At the DFT-PBEsol level, the (110) surface of Pt5NiCu4 [P4/mmm] (3.8 Å film) shows a work function of 5.45 eV.